Simulation summary

Formula & Case & Functional & Remark & Dissociation energy at 0 K [eV] \\
\hline
gas-phase unimolecular decomposition of the AlHF cation to AlF + H⁺ & - & ωB97M-V//ωB97X-D3(BJ) & not checked against measurements & 7.05 \\
gas-phase dissociation MoPhCl5⁺ (rearranged) → MoPhCl4 + Cl⁺ & - & ωB97M-V//ωB97X-D3(BJ) & not checked against measurements & 7.69 \\
the gas-phase dissociation HfCl4(PMe3)⁺ → HfCl3(PMe3)⁺ + Cl & - & ωB97M-V//ωB97X-D3(BJ) & not checked against measurements & 2.15 \\
the gas-phase dissociation CoCp(PH3)⁻ → CoCp⁻ + PH3 & - & ωB97M-V//ωB97X-D3(BJ) & not checked against measurements; a structure keeps a stray imaginary mode & 0.77 \\
gas-phase dissociation Ru(C2Me2)(CO)4⁺ → Ru(C2Me2)(CO)3⁺ + CO & C2Me2: 2-butyne & ωB97M-V//ωB97X-D3(BJ) & not checked against measurements; far from the other functionals & 0.92 \\
gas-phase dissociation AlMe(Me-amd)⁻ → Al(Me-amd)⁻ + CH3 & Me-amd: N,N'-dimethylacetamidinato & ωB97M-V//ωB97X-D3(BJ) & not checked against measurements & 2.80 \\
gas-phase reaction Au(OH)⁻ → Au⁻ + OH & - & ωB97M-V//ωB97X-D3(BJ) & not checked against measurements; unsure, as CCSD(T) disagrees & 1.98 \\
dissociation of rearranged Mo(CF3)F5⁺ into Mo(CF3)F4 and F⁺ in the gas phase & - & ωB97M-V//ωB97X-D3(BJ) & not checked against measurements & 12.60 \\